transfer of the CH3C(O)CHC(CH2)O ligand from adsorbed Ru(CH3C(O)CHC(CH2)O) to the Ru(0001) surface, giving Ru* and CH3C(O)CHC(CH2)O* | harmonic transition-state theory on RPBE//rev-vdW-DF2 | log10 of the rate constant of the forward reaction in s⁻¹ at 200 °C: 6.7 | log10 of the rate constant of the forward reaction in s⁻¹ at 300 °C: 7.7 | log10 of the rate constant of the forward reaction in s⁻¹ at 400 °C: 8.4 | base-10 logarithm of the per-site reverse rate constant in s⁻¹ at 300 °C and unit coverages: 9.9
hydroxylated monoclinic ZrO2(-111), with 4.5 bridging OH per nm², reaction [C4H9S]* + Ru(tmm)(CO)3 → [C4H9S]Ru(tmm)(CO)2* + CO (Ru(tmm)(CO)3 = tricarbonyl(trimethylenemethane)ruthenium) at a full inhibitor layer of butanethiol (bound by BuSH + OH* → C4H9S* + H2O; 3.0 per nm²), less one molecule per cell,, 1.33 nm² cell, gas at 10 Pa | transition-state theory on optB88-vdW//r2SCAN+rVV10 (remark: not checked against measurements; an unconfirmed saddle; with estimated vibrations) | base-10 logarithm of the per-site net rate in s⁻¹ at 150 °C, assuming no competing reactions: -6.7 | base-10 logarithm of the per-site net rate in s⁻¹ at 250 °C, assuming no competing reactions: -5.6 | base-10 logarithm of the per-site net rate in s⁻¹ at 350 °C, assuming no competing reactions: -4.8